SrNb2O6 (P21/c) was studied in r2SCAN, where its electron self-trapping energy equals 0.20 eV, its self-trapped electron level depth equals 0.65 eV and its electron self-trapping energy at a metal or metalloid site equals 0.20 eV. Li₂SrGeTe₄ (I4̄2m, #121) was studied in r2SCAN+rVV10 (remark: no self-trapped carrier was found), where its electron self-trapping energy equals 0.00 eV. Within r2SCAN, pseudowollastonite-type SrSiO₃ (remark: no self-trapped carrier was found) is found to have an electron self-trapping energy of 0.00 eV. CaBi₂Te₄ (R3̄m, #166) was studied in r2SCAN+rVV10 (remark: no self-trapped carrier was found), where its electron self-trapping energy equals 0.00 eV and its electron self-trapping energy at a metal or metalloid site equals 0.00 eV. Sr₃Sn₂O₇ (Cmcm, #63) was studied in r2SCAN (remark: no self-trapped carrier was found), where its electron self-trapping energy equals 0.00 eV and its electron self-trapping energy at a metal or metalloid site equals 0.00 eV.